Q: What does ωB97X-D3(BJ) give for gaseous BiH3⁺ (doublet, rearranged, cation of: bismuth trihydride)?
A: The closest Bi-H distance is 1.772 Å.